DFT results

## Cu2InO4 [I41/a], neutral In-on-Cu antisite, 28-atom cell
DFT (PBEsol) results
N(E) within ~0.4 eV of EF: 0.379 states/eV per atom
spin polarisation of the electronic states near the Fermi level: 13.21 %
total spin magnetic moment of the cell: 1.908 μB
maximum atom-resolved spin moment: 0.304 μB

## MoCu2Al6 [P-3m1], W substituting for Mo, 1 in 4
SCAN results
N(E) within ~0.4 eV of EF: 0.388 states/eV per atom

## Zr₂N₂Te [P-3m1]
hybrid DFT (HSE06) results
N(E) within ~0.4 eV of EF: 0.079 states/eV per atom

## Ag₆PdMg [Fmmm]
DFT (r2SCAN) results
N(E) within ~0.4 eV of EF: 0.307 states/eV per atom

## FeSrBa₂O₆ [I4/m], N_{O} center (site 1 of 2), 1 out of 24
DFT (PBEsol) results
N(E) within ~0.4 eV of EF: 0.531 states/eV per atom
spin polarisation of the electronic states near the Fermi level: -37.12 %
total spin magnetic moment of the cell: 17 μB
maximum atom-resolved spin moment: 2.250 μB

## InTiHfN [P-3m1], Nb_{Ti} center, 1 out of 8
hybrid DFT (HSE06) results
N(E) within ~0.4 eV of EF: 0.311 states/eV per atom

## Zn₂Cu₂La [I4/mmm], neutral Cuᵢ center, periodic cell with 25 atoms
DFT-LDA results
N(E) within ~0.4 eV of EF: 0.597 states/eV per atom

## Bi₃Sc₉CN₂ [P-3m1]
HSEsol results
N(E) within ~0.4 eV of EF: 0.599 states/eV per atom
enthalpy of mixing ΔH_mix from the Pm-3m end members Sc₃BiN and Sc₃BiC: -2.831 meV/atom